Simulation summary

P on Si's site with added H near the interface of nitrided SiO2 on 4H-SiC(11-20), 2.2 Å deep in the 4H-SiC, measured from interface 1; HSE06 (remark: one site in one model; its depth differs with its charge); net magnetic moment (spin only) in charge state +2: 0.00 Bohr magnetons
interstitial H near the interface of SiO2 on Si(111), 3.4 Å into the amorphous SiO2 from interface 1, bonded to 1 O at charge +1, bonded to 1 Si at charge -1; HSE06 (remark: one site in one model); net magnetic moment (spin only) in charge state +1: 0.00 Bohr magnetons; length of the shortest bond formed by the H atom, with O, charge state +1: 1.019 Å; q_IAO(H), charge state +1: 0.41 e
one Br atom on freestanding graphene bearing a divacancy whose 4 pore-rim carbon atoms have been exchanged for N, where it comes down on the surface; rev-vdW-DF2 on r2SCAN+rVV10 geometries; total magnetic moment: 1 Bohr magnetons
a Ga vacancy near the interface of Si3N4 on the polar faces of Al0.25Ga0.75N, 5.8 Å into the Al0.25Ga0.75N from interface 1, the metal face, (0001), of Al0.25Ga0.75N against Si3N4, at a site bonded to 4 N; HSE06 (remark: one site in one model; the defect moves or rebonds away from this site); net magnetic moment (spin only) in charge state +1: 0.00 Bohr magnetons; d_min(N–N) across the vacancy, q = +1: 1.28 Å
H interstitial near the o-Hf0.5Zr0.5O2(100)/a-Al2O3 interface, host a-Al2O3, depth from interface 1: 0.1 Å, bonded neighbors: 1 O at q = +1, 2 Al at q = -1; HSE06 (remark: one site in one model); net magnetic moment (spin only) in charge state +1: 0.00 Bohr magnetons; length of the shortest bond formed by the H atom, with O, charge state +1: 0.981 Å; q_IAO(H), charge state +1: 0.38 e
one H atom on free-standing monolayer 1H-WSe2 with a double Se vacancy spanning both faces at minimum separation, where it comes down on the surface; rev-vdW-DF2 on r2SCAN+rVV10 geometries; total magnetic moment: 1 Bohr magnetons
As dangling bond backed by one each of As, Ga and In, with an Cl atom added, near the interface of Al2O3 on As-terminated In0.5Ga0.5As(001), in In0.5Ga0.5As, 1.3 Å from the lower As-terminated In0.5Ga0.5As(001)/Al2O3 interface (no. 2); HSE06 (remark: one site in one model; the passivant doesn't stay bonded at the defect; the defect moves or rebonds away from this site); net magnetic moment (spin only) in charge state -2: 0.00 Bohr magnetons; length of the shortest bond formed by the Cl atom, with Al, charge state -2: 2.364 Å; q_IAO(Cl), charge state -2: -0.26 e
•N≡Ga3 dangling bond with an added F, near the interface of SiO2 on polar-face GaN, d = 1.1 Å into GaN, interface 2: N-polar GaN(000-1)/SiO2; HSE06 (remark: one site in one model; the passivant doesn't stay bonded at the defect; the defect moves or rebonds away from this site); net magnetic moment (spin only) in charge state -2: 0.00 Bohr magnetons; length of the shortest bond formed by the F atom, with Si, charge state -2: 1.729 Å; q_IAO(F), charge state -2: -0.54 e
an O vacancy near the interface of orthorhombic HfO2(100) on amorphous SiO2, 4.5 Å into the orthorhombic HfO2 from interface 1, at a site bonded to 3 Hf; HSE06 (remark: one site in one model); net magnetic moment (spin only) in charge state +1: 1 Bohr magnetons; d_min(Hf–Hf) across the vacancy, q = +1: 3.66 Å; largest atomic Hirshfeld spin population, on Hf, charge state +1: 0.27 Bohr magnetons
a Ge vacancy near the interface of SiO2 on Si0.5Ge0.5(001) strained to Si, 4.9 Å into the Si0.5Ge0.5 from interface 1, at a site bonded to 2 Ge + 2 Si; HSE06 (remark: one site in one model); net magnetic moment (spin only) in charge state -1: 1 Bohr magnetons; shortest distance between neighboring atoms across the vacancy, Si-Ge, charge state -1: 2.87 Å; largest atomic Hirshfeld spin population, on Ge, charge state -1: 0.23 Bohr magnetons
As_Ga near the Al2O3/As-terminated GaAs(001) interface, distance 8.1 Å into GaAs from interface 2, As-terminated (001) lower face of GaAs meeting Al2O3, site coordinated by 4 As; HSE06 (remark: one site in one model); net magnetic moment (spin only) in charge state 0: 0.00 Bohr magnetons; minimum bond length at the As atom (As–As bond), charge state 0: 2.540 Å; q_IAO(As), charge state 0: 0.17 e
near-interface N_O after H addition in a stack of amorphous Al2O3 on (001)-oriented bixbyite In2O3, located in bixbyite-type In2O3 at a distance of 7.2 Å from interface 1; HSE06 (remark: one site in one model; the passivant doesn't stay bonded at the defect; its depth differs with its charge); net magnetic moment (spin only) in charge state +6: 0.00 Bohr magnetons
N dangling bond (backed by two Si) with Se in place of the N near the interface of Si2N2O on Si(001), in the amorphous Si2N2O, 0.4 Å away from interface 1; HSE06 (remark: one site in one model); net magnetic moment (spin only) in charge state +2: 0.00 Bohr magnetons; length of the shortest bond formed by the Se atom, with Si, charge state +2: 2.281 Å; q_IAO(Se), charge state +2: -0.05 e
N dangling bond backed by three Ga, with the N replaced by Se, near the Si3N4/polar GaN interfaces, d = 1.0 Å into GaN, interface 2: N-polar GaN(000-1)/Si3N4; HSE06 (remark: one site in one model); net magnetic moment (spin only) in charge state 0: 0.00 Bohr magnetons; length of the shortest bond formed by the Se atom, with Ga, charge state 0: 2.295 Å; q_IAO(Se), charge state 0: -0.02 e
in-plane C_S–C_S neighbour pair in unsupported monolayer 2H-WS2; HSE06 (remark: such sites, shapes and spins missed their lab check); total spin moment, charge state +1: 1 Bohr magnetons; total spin moment, charge state 0: 0.0 Bohr magnetons; total spin moment, charge state -1: 1 Bohr magnetons
an O vacancy with added H near the interface of SiO2 on Si0.75Ge0.25(110) strained to Si, 0.3 Å into the amorphous SiO2 from interface 1; HSE06 (remark: one site in one model); net magnetic moment (spin only) in charge state -1: 0.00 Bohr magnetons; length of the shortest bond formed by the H atom, with Si, charge state -1: 1.521 Å; q_IAO(H), charge state -1: -0.14 e